| formula | symmetry | method | remark | result |
|---|---|---|---|---|
| rhombohedral Ba3LuCrS6 | #167 | r2SCAN+rVV10 shifted to the HSE06 gap | - | ordinary-ray index of refraction at a wavelength of 589 nm 2.49; refractive index n in the crystallographic c direction at λ = 589 nm 2.67 |
| LaMgAg2 | Amm2 | r²SCAN | - | La quadrupolar coupling constant CQ (absolute value) 9.84 MHz; highest zero-field quadrupole resonance frequency of the La nuclei 2.05 MHz |
| cubic Ru2HfGa | #225 | r²SCAN | - | Ru 4d contribution to N(EF) in states per eV per Ru atom 1.19; Hf 5d contribution to N(EF) in states per eV per Hf atom 0.43; Ga 4s contribution to N(EF) in states per eV per Ga atom 0.13; Ga 4p contribution to N(EF) in states per eV per Ga atom 0.39 |
| triclinic C24H20N2O6 | #2 | r2SCAN+rVV10 | - | splitting of the top two valence bands 0.03 eV |
| orthorhombic Ti6AuZn5 | #65 | r²SCAN | - | avg. Bader vol. (Ti) 12.0 Å3; avg. Bader vol. (Au) 24.6 Å3; avg. Bader vol. (Zn) 18.1 Å3 |
| orthorhombic Ra2SrTi3O9 | #35 | r²SCAN | - | atomic volume 13.2 Å³ per atom |
| orthorhombic ZrIrZn2 | #59 | r²SCAN | - | abs. cross section per particle volume (small sphere in water, 400–700 nm) 11 μm²/μm³; abs. cross section per particle volume (small sphere in water, 700–1350 nm) 4.3 μm²/μm³ |
| monoclinic Pt2Bi | #12 | r²SCAN | - | Pt 5d contribution to N(EF) in states per eV per Pt atom 0.48; Bi 6s contribution to N(EF) in states per eV per Bi atom 0.040; Bi 6p contribution to N(EF) in states per eV per Bi atom 0.36 |
| orthorhombic FrPH4 | #63 | r2SCAN shifted to the HSE06 gap | - | a-axis refractive index at 589 nm 1.71; b-axis refractive index at 589 nm 1.71; refractive index n in the crystallographic c direction at λ = 589 nm 1.83 |
| KSrTbWO6 | F-43m | r²SCAN | - | splitting of the top two valence bands 0.00 eV |
| tetragonal MnPd2Zn | #139 | r²SCAN | - | reflectivity at 450 nm 62 %; reflectivity at 550 nm 62 %; reflectivity at 633 nm 62 %; reflectivity at 650 nm 62 % |
| monoclinic K2LiU2S6 | #12 | r2SCAN+rVV10 | - | shortest U–S bond length 2.65 angstrom; shortest Li–S bond length 2.72 angstrom; shortest K–S bond length 3.17 angstrom |
| trigonal CaMg5As4 | #164 | r2SCAN with spin–orbit coupling | - | spin splitting ΔEVB 0.00 meV; valence-band spin-splitting strength αv 0.00 eV Å; spin-orbit-induced spin splitting in the conduction band 0.00 meV; k-linear conduction-band spin-splitting coefficient 0.00 eV Å |
| monoclinic V2Mo2Al | #12 | r²SCAN | - | net magnetic moment μ 0.00 Bohr magnetons per atom |
| rhombohedral Mg2SbSe | #166 | r²SCAN | metallic, and in good metals electrons carry most of the heat | Pugh ratio (K/G) 3.43; P-wave velocity VP 4.19 km/s; transverse speed of sound 1.92 km/s; average elastic wave velocity vm 2.17 km/s; Debye temperature 227 K; minimum lattice contribution to the thermal conductivity 0.56 W m⁻¹ K⁻¹ |
| tetragonal Ca2Pt3GeSi4 | #115 | r²SCAN | - | plasma frequency 4.86 eV; root-mean-square Fermi velocity 6.49 ×10⁵ m/s; figure of merit ρ0λ 14.8 ×10⁻¹⁶ Ω m²; lowest free-carrier plasma energy 2.42 eV; ωp,max 5.70 eV; ρλ along the most favorable axis 11.1 ×10⁻¹⁶ Ω m² |
| trigonal CaPaTaS6 | #163 | r2SCAN+rVV10 | - | electron effective mass in the ab plane 5.9 m_e; c-axis electron effective mass 6.5 m_e |
| tetragonal Y4CoPd3 | #123 | r²SCAN | - | largest spin magnetic moment in an atom-centered sphere 1.56 μ_B |
| monoclinic Fr2Cd2O3 | #12 | r²SCAN | - | splitting of the top two valence bands 0.00 eV |
| triclinic MgSnGe2Cl8 | #2 | r2SCAN+rVV10 | - | shortest Ge–Cl bond length 2.36 angstrom; shortest Mg–Cl bond length 2.46 angstrom; shortest Sn–Cl bond length 2.80 angstrom |
| monoclinic Rb2ZnPd2O6 | #12 | r²SCAN | - | splitting of the top two valence bands 0.00 eV |
| Rb2PdCrS4 | Fddd | r2SCAN+rVV10 | - | mean net atomic charge of Rb from Bader analysis 0.82 e; mean net atomic charge of Pd from Bader analysis 0.18 e; mean net atomic charge of Cr from Bader analysis 1.29 e; mean net atomic charge of S from Bader analysis -0.78 e |
| C2H8Br3CuNO | P-1 | r2SCAN+rVV10 | - | elastic tensor component C11 36.5 GPa; elastic tensor component C12 13.4 GPa; elastic tensor component C13 13.1 GPa; elastic tensor component C22 22.1 GPa; elastic tensor component C23 13.7 GPa; elastic tensor component C33 22.1 GPa |
| orthorhombic Ca2YGa4 | #71 | r²SCAN | - | ΔEf -0.64 eV atom⁻¹ |